* SnMoO3 [No. 2]: r2SCAN+rVV10 density 5.73 g/cm³, energy above competing phases 71 meV/atom, cohesive energy 5.41 eV/atom
* AlPO4 [No. 80]: DFT (r2SCAN) density 2.47 g/cm³, energy above competing phases 284 meV/atom, cohesive energy 5.63 eV/atom [observed: AlPO4 (berlinite, P3121): density 2.618 g/cm³ (calculated from X-ray cell)]